Computed values

compound & system & method & remark & Ru 3d5/2 binding energy (referenced to the Fermi level, calibrated to one measured line) [eV] & ΔBE(Ru 3d5/2) vs. the substrate peak [eV] & Ru 3d5/2 core-level shift excluding final-state screening, relative to the same line of the substrate [eV] & final-state component of the Ru 3d5/2 CLS (referenced to the substrate line) [eV] \\
\hline
Ru(0001) with a quarter monolayer of atomic oxygen adsorbed at hcp hollows in a (2×2) arrangement & surface Ru atom (bonded to H and 9 Ru; 1.2 Å below the adsorbate-free surface's top heavy atom) beside intact adsorbed butanal, coverage 0.99 × 10¹⁴ cm⁻² & r2SCAN ΔSCF on r2SCAN+rVV10 geometries & its lab check passed, but had no case like this & 279.57 & -0.43 & -0.38 & -0.05 \\